First-principles data

orthorhombic MgO$_{5}$Ti$_{2}$ (Cmc2$_{1}$)
functional: DFT (r2SCAN)
electron polaron effective mass: 8.3 m₀
polaron mass for holes: 7.6 m₀